Simulation summary

GGA-PBEsol gives Ni4Ru5Cu (P4/mmm) a calculated band gap of 0.00 eV.